| compound | symmetry | case | method | remark | result |
|---|---|---|---|---|---|
| Y2ScGaN4 (yttrium scandium gallium nitride) | C2/m | (010) slab, film 6.5 angstroms in thickness | MACE-MPA-0+D3(BJ) (machine-learned potential) | - | E_surf 2.00 J/m² |
| ThNiPb | F-43m | (110) surface, 9.3 Å film | TM | doubtful: it includes the strain energy of another functional's geometry | E_surf 1.54 J/m² |
| HgTl2SnI4 | C2/m | - | MACE-MPA-0 (machine-learned potential) | - | atomic volume 42.7 Å3/atom |
| KCaCl3 (potassium calcium trichloride) | Cmcm | substitutional Bi impurity at the Ca site, substitution level 1/6 | DFT-r2SCAN | - | cell length a 4.152 angstrom; unit-cell parameter b 13.55 angstrom; c 10.10 angstrom; average distance from the dopant site to its 6 nearest neighbors 2.920 angstrom; change in average atomic volume 2.830 % |